DFT results

PET-MAD-S 1.6 (machine-learned potential) gives Fr3TeSe (P-6) (remark: doubtful) a shear modulus (Hill average) of 5.62 GPa, a Young's modulus (Hill average) of 15.08 GPa, an elastic constant C11 of 21.45 GPa, an elastic constant C12 of 13.60 GPa, an elastic constant C13 of 13.21 GPa and an elastic constant C33 of 20.55 GPa.